Simulation summary

MgCd<sub>2</sub>ZnSe<sub>4</sub> (No. 6)
functional: PBEsol
remark: doubtful: it includes the strain energy of another functional's geometry
energy of formation: -0.68 eV per atom

K2NaGaCl6 (Fm-3m)
functional: SevenNet-0 (machine-learned potential)
energy of formation: -1.66 eV per atom